{"formula": "amorphous InGaZnO4 (a-InGaZnO4)", "case": "O atom (bonded to 1 In and 2 Ga; 2.56 Å from the defect) at an O vacancy holding one H (charge +1; as H on metal; the missing O was bonded to 3 In and 1 Ga; nearest metals In at 2.2 Å, Ga at 2.3 Å, In at 2.3 Å, In at 2.7 Å and Ga at 3.6 Å)", "xc": "LAK on r2SCAN geometries", "remark": "such values missed their lab check; a learned potential made the glass", "nuclear quadrupole coupling constant C_Q of ¹⁷O [MHz]": 4.89}